Simulation summary

| formula | space group | case | functional | remark | result |
|---|---|---|---|---|---|
| amorphous InGaZnO4 of low density (4.75 g/cm³) | - | Ga atom (bonded to 5 O; 3.88 Å from the defect) at interstitial H (charge -1; as H on metal; nearest metals Ga at 1.5 Å, In at 3.0 Å, Ga at 3.2 Å, Ga at 3.4 Å and Ga at 3.5 Å) | r2SCAN | not checked against measurements; a learned potential made the glass; usually not the lowest form at this charge; without the cell's charged background, about 0.2 eV higher per unit of positive charge; with the core hole its sign may differ | ΔEB(Ga 1s, initial state) with respect to the pristine-film Ga average -0.11 eV; initial-state contribution to the Ga 1s binding energy shift, referenced to the same atom with no defect present -0.01 eV |
| Si₂H₆ on bare NiSi(010), Miller indices referred to the Pnma cell with b as the short axis | - | molecular adsorption, coverage 0.89 nm⁻² | r2SCAN+rVV10 | the thin slab distorts; the surface is metastable, as it has a lower form; at best metastable, as a reacted form is lower in r2SCAN+rVV10; some Bader basins are ill defined | adsorbate net charge from Bader analysis 0.16 e |
| Sb-substituted IrSi(011) (Si-terminated, one Si → Sb, site depth 2.7 Å) | - | axes chosen so that b < a < c | RPBE on rescaled rev-vdW-DF2 geometries | the same calculation in rev-vdW-DF2 missed its lab check on pure metals; reference state: a whole plane shifted sideways, so it may depend on the slab's size | E_seg (vs. equivalent site 4.5 Å deep, negative when this site is preferred) 0.13 eV |
| (101)-oriented alpha-cristobalite SiO₂ with 4.9 Q3 Si-OH surface sites per nm² | - | band of the antisymmetric Mo-Cl stretch of Cl bonded to Mo (one mode per cell) at the reacting site after the step O-MoCl4* + H2O + H2O → O-MoCl3(OH)* + HCl + H2O (earlier: MoCl5 binds at O-H and loses Cl as HCl), 1.6 nm² surface cell | PBEsol | not checked against measurements; the product may have lower forms; less sure, as it couples to atoms that were held | integrated IR absorption intensity per cell, polarised along the surface normal 0.5 km/mol |
| the gas-phase reaction Mo(CO)5(CNMe) → Mo(CO)5 + CNMe | - | CNMe: methyl isocyanide | ωB97M(2)//PBE0-D3(BJ) | this method missed its lab check | ΔH_diss(298 K) of the bond 186.6 kJ/mol |
| orthorhombic CaIrIn₄ | Pmma | r²SCAN geometry, b < c < a setting | r2SCAN + Boltzmann transport with a constant mean free path | not checked against measurements | three-axis-averaged transverse orbital Δρ/ρ(0) at Bℓ = 100 T nm (ℓ the mean free path) 1.3 %; three-axis-averaged transverse orbital Δρ/ρ(0) at Bℓ = 1000 T nm (ℓ the mean free path) 42 %; longitudinal orbital MR ratio [ρ(B) − ρ(0)]/ρ(0) at Bℓ = 100 T nm, three-axis mean 0.44 %; longitudinal orbital MR ratio [ρ(B) − ρ(0)]/ρ(0) at Bℓ = 1000 T nm, three-axis mean 8.4 % |
| out-diffusion of B at the tetragonal MoSi₂(112) surface with Si termination | - | θ_B = 1.2 nm⁻², IS: lowest subsurface minimum at depth ≤ 2.15 Å, FS: lowest on-surface minimum | BEEF-vdW on rescaled rev-vdW-DF2 geometries | not checked against measurements | overall activation energy (no ZPE) 0.93 eV |
| In2O3 (Ia-3) with Hf on 6.25% of the In sites (1.9×10²¹ cm⁻³) | - | periodic array of neutral dopants, site beside 6 O, at the undoped r2SCAN lattice, site symmetry 2, no spin-orbit coupling | r2SCAN | not checked against measurements; another form is close in energy, and other methods may prefer it | height of the Fermi level above the conduction band bottom in the undoped crystal with the same free-electron density and a uniform neutralising background 1.702 eV |
| near-interface O interstitial at Al₂O₃ on GaN(0001) | - | 3.1 Å into the amorphous Al2O3 from interface 1, the Ga face, (0001), of GaN against Al2O3, bonded to 2 Al + 1 O at charge 0, bonded to 3 Al at charge -2 | HSE06 | one site in one model | integrated spin density in charge state -1 1 μB; nearest-neighbour distance of the O atom (O–Al), q = -1 1.868 Å; intrinsic atomic orbital (IAO) partial charge of O in charge state -1 -0.69 e; maximum Hirshfeld spin moment on a single atom (O), charge state -1 0.51 μB |
| reaction AlH(N(CH3)2)2* → Al(N(CH3)2)2* + H* on Al/Rh-terminated RhAl(110) | - | - | RPBE//rev-vdW-DF2 | the top lies below the separated reactants or products | barrier height from the adsorbed reactant to the transition state 0.02 eV; transition-state energy relative to the gas-phase reactant -1.84 eV |
| monoclinic HfO2 | P21/c | interstitial C, in its lowest form at each charge | DD-r2SCAN | not checked against measurements | relaxation volume in charge state +4 with the Fermi level at the valence band maximum -1.3 Å3; defect relaxation volume in charge state +4 at EF = E_CBM 3.7 Å3; gradient of formation energy against tensile biaxial strain, (001) plane, charge +4, p-type limit (EF at VBM) -95 meV/%; strain coefficient of the formation energy for uniaxial stress along [100], tension positive, charge state q = +4, EF = VBM 188 meV/% |
| Zr-doped In₂O₃ (Ia-3, 9.5×10²⁰ cm⁻³, 3.12% of In sites substituted) | - | uncharged dopants in a regular array, each next to 6 oxygen atoms, r2SCAN lattice as before doping, point symmetry 2 at the dopant, SOC ignored | TASK on r2SCAN geometries | not checked against measurements; another form is close in energy, and other methods may prefer it | rigid-band EF − E_CBM of the pure host at equal electron concentration 1.110 eV; rigid-band DOS at EF of the host at the same n-type carrier concentration 1.6e+21 per eV per cm³ |